Calculated properties

amorphous GaZnO_x (Ga/Zn = 1/2), H atom (neighbours Ga at 1.55 Å (which has 3 O), Zn at 1.89 Å (3 O); nearest O at 2.32 and 2.70 Å; H at 2.15 Å) at an O vacancy holding two H (charge 0; as two H on metals; the missing O was bonded to 2 Ga and 1 Zn; nearest metals Zn at 1.7 Å, Ga at 2.3 Å, Ga at 2.3 Å, Zn at 3.4 Å and Ga at 3.4 Å); HSE06 on r²SCAN geometries (remark: such values missed their lab check, which had only other elements; a learned potential made the glass); ²H quadrupole coupling C_Q (eQV_zz/h): 0.081 MHz; EFG tensor asymmetry: 0.30
beta-SiC, Fe_Si, 3C polytype, charge +2, spin 1, about Td symmetry, nucleus: Si with 4 C at 1.88 to 1.89 Å, 4.37 Å from the atom with the most spin, mean of 6 alike; HSE (remark: may be spin-contaminated; the isotropic part lacks core polarization); ²⁹Si a_iso: -0.77 MHz; b(²⁹Si) (A∥ = a + 2b): -0.25 MHz
amorphous In-Ga-Zn oxide (In:Ga:Zn = 3:1:2), O atom (bonded to 3 In and 1 Zn; 2.86 Å from the defect) at interstitial H (charge -1; as H on metal; nearest metals In at 1.8 Å, Zn at 2.0 Å, Ga at 2.7 Å, In at 2.8 Å and Zn at 2.9 Å); LAK on r²SCAN geometries (remark: such values missed their lab check; a learned potential made the glass; usually not the lowest form at this charge; includes a lasting rearrangement of the glass); ¹⁷O quadrupolar coupling constant C_Q: 1.43 MHz
amorphous InZnO_x (In/Zn = 1/2), Zn atom (bonded to 4 O at 1.92 to 2.10 Å), defect-free, quenched sample 7; HSE06 on r²SCAN geometries (remark: such values missed their lab check; a learned potential made the glass; the sign means little, as η is near 1); ⁶⁷Zn quadrupolar coupling constant C_Q: -19.8 MHz
a 4-atom Ni cluster on bare GaN(10-10), unreacted with the surface; GGA-PBEsol (remark: the same calculation in r2SCAN+rVV10 missed its lab check); heaped or upright minus flat-lying energy difference: 0.41 eV
m-HfO2, nearest-neighbor N_O–Ta_Hf pair, on the O site with 4 Hf neighbours at a mean 2.20 Å, net spin 0 μB at charge 0 and 1 μB at charge -1; DD-r²SCAN (remark: the host also self-traps holes; such values missed their lab check); vertical photoluminescence energy for hole capture at charge -1: 4.56 eV; vertical photoionization energy for hole emission from charge state 0: 6.33 eV
cubic BAs [F-43m], Zn solute atom at an B lattice site, coherent TB on (111),, a rotation twin, charge -1; PBEsol on rescaled r²SCAN geometries (VASP) (remark: not checked against measurements; uncertain by about 0.005 eV from the potential step across the fault); dopant segregation energy at the site closest to the fault plane, taken from the side of the polar fault with the lower dopant energy, negative values meaning segregation is favored: -0.087 eV
monoclinic ZrO2 [P21/c], nearest-neighbor Nb_Zr–Sr_Zr pair, charge -2, spin 1/2, about C1 symmetry; HSE; combined contribution of all niobium atoms to the net spin magnetisation: 0.75 electrons; combined contribution of all oxygen atoms to the net spin magnetisation: 0.19 electrons; combined contribution of all strontium atoms to the net spin magnetisation: 0.00 electrons; combined contribution of all zirconium atoms to the net spin magnetisation: 0.06 electrons
carbon in-diffusion at Mo(111), 1.9 C atoms/nm², from its most stable site up to 2.15 Å deep to that 2.15 to 4.3 Å deep; rev-vdW-DF2 (remark: this method missed its lab check); overall energy barrier without zero-point correction: 1.75 eV; zero-point energy (ZPE) contribution to the activation barrier: -0.03 eV; frequency factor at 300 °C: 8e+12 s⁻¹
bare NiSi(010), in the setting Pnma, whose b is the shortest axis, B atom (bonded to 3 H, and to Si and 2 Ni of the surface) of intact adsorbed BH3, coverage 0.89 per nm²; RPBE ΔSCF on r²SCAN+rVV10 geometries (remark: its lab check passed, but had no case like this; the thin slab distorts; the surface is metastable, as it has a lower form); BE(B 1s) relative to the Fermi edge with single-line experimental calibration: 189.03 eV
gaseous Mo((CH3)3CNH)((CH3)3CN)Cl3; ωB97X-D3(BJ); magnitude of the dipole moment: 5.99 D
diffusion of the Mo vacancy along the (112)[1-10] symmetric tilt grain boundary in C11b MoSi2; RPBE (remark: not checked against measurements); energy change on moving the defect from bulk MoSi2 to the boundary (negative if energetically favourable): -0.87 eV
La substituted at the W position in non-crystalline WSi2, mean over sites; r²SCAN (remark: a learned potential made the glass); q_Bader(La): 1.18 e; QTAIM atomic volume of La: 18.8 Å³; magnetic moment of La: 0 Bohr magnetons; NN distance around La: 2.72 Å
cubic C [Fd-3m], Li_C, charge 0, spin 3/2, about C3v symmetry, nucleus: C with 4 C at 1.53 to 1.55 Å, 4.52 Å from the atom with the most spin, mean of 6 alike; r²SCAN on HSE06 geometries; spin density integrated over the atom's Voronoi cell: 0.038 electrons
wurtzite AlN, nearest-neighbor Ti_Al–H_i pair, charge +1, spin 1/2, about Cs symmetry, nucleus: H with 1 N at 1.03 Å, part of the defect, 3.16 Å from the atom with the most spin; PBEsol on HSE06 geometries (remark: this charge is never the stable one); isotropic hyperfine constant a of the ¹H nucleus: -7.66 MHz; axial component b of the ¹H hyperfine tensor (with A∥ = a + 2b): 2.18 MHz; spin density integrated over the atom's Voronoi cell: 0.010 electrons
amorphous In-Ga oxide (In:Ga = 1:5), Ga atom (bonded to 4 O; 3.67 Å from the defect) at interstitial H (charge -1; as a hydroxyl; nearest metals Ga at 2.4 Å, Ga at 2.7 Å, In at 2.7 Å, Ga at 2.8 Å and In at 3.2 Å); LAK on r²SCAN geometries (remark: such values missed their lab check; a learned potential made the glass; it may ionize in a larger cell; metals trap two of the electrons, and in HSE06 such forms are almost never as stable as charge +1); ⁷¹Ga C_Q: 32.3 MHz
2×1-reconstructed Si(001) with rebonded SB steps and no spectator adsorbates, reaction SiH2CH3* → SiH2* + CH3* (decomposition of an adsorbed fragment; the group's CH3 moves to a surface Si atom that is two bonds from its site, and its Si atom bonds to a surface Si atom that is bonded to its site) at two neighbouring rebonded atoms at a step's foot (Si-SiH2CH3 and Si-H), 4.73 nm² cell; transition-state theory on RPBE//r²SCAN+rVV10 (remark: r2SCAN+rVV10 missed its lab check on barriers; a bare dimer is flat rather than buckled in some state; its electronic state is in doubt; the steps were kept buckled, though a level form with spins is lower in some methods); log10 of the rate constant in s⁻¹ at 400 °C: 3.0; log10 of the rate constant in s⁻¹ at 600 °C: 5.0; log10 of the rate constant in s⁻¹ at 800 °C: 6.3; log10 of the rate constant in s⁻¹ at 1000 °C: 7.1
InP [F-43m], ordered alloy with Sb on 1 of 8 P sites, neutral In8P7Sb cell of symmetry F-43m, in tension along [111], other stresses relaxed; r²SCAN (remark: on a coarse k-mesh that may miss the band edges); band gap at the r2SCAN peak stress (highest occupied to lowest unoccupied level, zero if the solute adds carriers): 0.00 eV
alpha-quartz GeO2 [P3121], Al on Ge's site next to N on O's site, charge +1, spin 1/2, about C1 symmetry, nucleus: O with 1 N at 1.33 Å and 1 Ge at 1.88 Å, part of the defect, 1.33 Å from the atom with the most spin; r²SCAN on HSE06 geometries (remark: in a test radical the isotropic part was over 25% off the all-electron value); a_iso(¹⁷O): -47.9 MHz; A_dip(¹⁷O) (A∥ = A_iso + 2A_dip): -50.8 MHz
8-formula-unit BaTiO3 perovskite supercell with 1 Ca substituted for Ba and 1 Hf for Ti, one quasi-random cell, stress-free; r²SCAN+rVV10 (remark: not checked against measurements); E_form from 0.875 perovskite-type BaTiO3 and 0.125 perovskite-type CaHfO3: 53.8 meV per formula unit
P on Si's site with added H near the interface of HfO2/SiO2 on Si(001), 3.1 Å into the Si from interface 1, the upper (001) face of Si against SiO2; HSE (remark: one site in one model; not checked against measurements); detachment energy of hydrogen as a free atom, with the charge state staying at +1: 0.86 eV
lone Bi ad-atom on Rh(100); GGA-PBEsol (remark: the same calculation in r2SCAN+rVV10 missed its lab check on barriers); ΔE_hop, easy direction: 0.901 eV
bare Pt(111) substrate, ordered monolayer of the alcohol C4H10O (R-OH → RO* + ½ H2, R = butyl); r²SCAN+rVV10 on rev-vdW-DF2 geometries (remark: this kind of calculation missed its lab check); most stable coverage by energy per molecule (among 3.75, 4.28 and 5): 3.75 molecules/nm²
the gas-phase protolysis Ga(CH3)3 + (CH3)2NNH2 → Ga(CH3N(CH3)NH)(CH3)2 + CH4; transition-state theory with Eckart tunneling on CCSD(T)//ωB97X-D3(BJ) (remark: the same calculation in ωB97M-V missed its lab check on rates; its basis overbinds saddles with such heavy atoms, so the barrier is probably too low); log10 of the high-pressure-limit rate constant (cm³ molecule⁻¹ s⁻¹) at 100 °C: -22.5; log10 of the high-pressure-limit rate constant (cm³ molecule⁻¹ s⁻¹) at 200 °C: -21.1; log10 of the high-pressure-limit rate constant (cm³ molecule⁻¹ s⁻¹) at 300 °C: -20.0; log10 of the high-pressure-limit rate constant (cm³ molecule⁻¹ s⁻¹) at 400 °C: -19.2
a-InGaZnO (In:Ga:Zn = 5:1:3), In atom (bonded to 6 O; 2.71 Å from the defect) at interstitial H (charge +1; as a hydroxyl; nearest metals Zn at 2.6 Å, In at 2.6 Å, In at 2.7 Å, In at 2.7 Å and In at 2.8 Å); r²SCAN (remark: such values missed their lab check, which had only other elements; a learned potential made the glass); ¹¹⁵In quadrupolar coupling constant C_Q: -120 MHz; EFG tensor asymmetry: 0.79
bare (100) surface of MgO, etch step CCl4(g) → CCl3 (on 2 Mg) + Cl (on 2 Mg), where the CCl3 is held only through its Cl, with no bond from its C to the surface (CCl4 breaking its C-Cl bond), 1.41 nm² cell; rev-vdW-DF2//r²SCAN+rVV10 (remark: not checked against measurements); adsorption energy of the pre-reaction complex (negative if exothermic): -0.44 eV
c-BN, K_i, with the pure elements as reservoirs; HSE (remark: a lower state may be missing; not converged with the cell's size; not checked against measurements); defect formation energy with EF halfway between the VBM and CBM: 23.12 eV; energetically most favorable charge state, Fermi level halfway between VBM and CBM: 1 e; E_form at the VBM (q = +1): 20.23 eV
Zn_5/RuAl(110) (clean surface), lowest form found, unreacted with the surface; RPBE (remark: the same calculation in r2SCAN+rVV10 missed its lab check); energy gain per atom on clustering of isolated adatoms (positive if clustering is favourable): 0.07 eV; formation energy per atom with respect to bulk metal: -0.51 eV; average binding energy per atom of the supported cluster, free-atom reference (positive = bound): 1.25 eV; splitting energy into 3-atom + 2-atom adsorbed clusters: -0.18 eV
metathesis reaction SnCl4 + SiH(CH3)3 → SnHCl3 + SiCl(CH3)3 in the gas phase; transition-state theory with Eckart tunneling on ωB97M-V//ωB97X-D3(BJ) (remark: not checked against measurements); log10 of the high-pressure-limit rate constant (cm³ molecule⁻¹ s⁻¹) at 100 °C: -30.0; log10 of the high-pressure-limit rate constant (cm³ molecule⁻¹ s⁻¹) at 200 °C: -26.7; log10 of the high-pressure-limit rate constant (cm³ molecule⁻¹ s⁻¹) at 300 °C: -24.5; log10 of the high-pressure-limit rate constant (cm³ molecule⁻¹ s⁻¹) at 400 °C: -23.0
OH-terminated α-cristobalite SiO2(101) with 4.9 single Si-OH groups per nm², band of the C-C stretch of CH bonded to two C and Ru (mixed with the bend of CH bonded to two C and Ru; the higher in wavenumber of 2 such; 2 modes per cell) at the reacting site before the step O-Ru(C5H5)* + HCOOH → O-Ru(O2CH)* + CpH (earlier: RuCp2 binds at O-H and loses Cp as CpH), 1.6 nm² cell; GGA-PBEsol (remark: not checked against measurements; rough, from few k-points); absolute IR intensity A per cell (E ∥ surface, both directions summed): 2.1 km/mol
thermal ALD of Ir on Ir(211) from Ir(EtCp)(cod), then O2, then H2, doses: 10 Pa for 2 s then 100 Pa for 10 s then 100 Pa for 10 s, with 5 s purges, cod: 1,5-cyclooctadiene; a mean-field microkinetic model on rev-vdW-DF2 (worse than guessing on published processes) (remark: this model missed its lab check; every site acts as a step edge in the model; the precursor already loosens a ligand as it lands; the model has no sink for the precursor's carbon, so any that stays limits growth; no growth of Ir; that may be false, as this functional puts deposition too far uphill; not yet steady); net growth per cycle (GPC) of Ir at 300 °C: 0.026 atoms/nm²
bixbyite In2O3, Sc_In, C2-symmetric In site, charge +2; HSE06 (partly with r²SCAN force constants) + T-matrix (remark: not checked against measurements; the defect's scattering is probably a little low; a charged defect's resonance can depend on the cell's size); minimum resonant phonon-scattering frequency, sharp or broad, from the phase shifts δ(ω): 4.6 THz